| Compound | System | Method | Remark | Free energy difference at 25 °C between the two points that fix the ωB97M-V barrier (upper minus lower) [kJ mol⁻¹] |
|---|---|---|---|---|
| aqueous-phase Si–O bond scission by HF + H3O⁺ in the SiO2 model cluster Si(OH)3-OSi(OSiH3)3 | 3 further explicit waters, etchant at 1 mol/L, its parts already together, associative path | B3LYP-D4/C-PCM | this method missed its lab check | 58.0 |
| aqueous cleavage of the Si-H bond of Si-H on the dimer of a nine-atom cage cut from Si(100) and capped with H (a cluster model of silicon) by acid hydrolysis with H3O⁺ | 3 further explicit waters, etchant at 1 mol/L, direct path with no adduct | B3LYP-D4/C-PCM | this method missed its lab check; probably too high, as the hydronium must stay beside the bond | 184.7 |